Calculated properties

## tetragonal SrCdSbF (P4/nmm), (100) surface plane, d<sub>slab</sub> = 4.4 Å
HSE06@PBE results
calculated direct band gap: 0.893 eV

## zinc blende CdO, (110) surface plane, d<sub>slab</sub> = 10.8 Å
RPBE results
E<sub>vac</sub> − E<sub>VBM</sub>: 5.55 eV

## triclinic Cd<sub>4</sub>Zn<sub>4</sub>SbSe<sub>5</sub>Te<sub>2</sub> (P1), small pair separation
DFT (PBE) results
remark: doubtful
pairwise interaction energy ΔE<sub>int</sub> (positive = repulsive): -0.906 eV

## orthorhombic VMoCo<sub>2</sub>Si<sub>2</sub> (Pmn2<sub>1</sub>), (100) surface plane, d<sub>slab</sub> = 7.1 Å
DFT (LDA) results
E<sub>vac</sub> − E<sub>F</sub>: 4.97 eV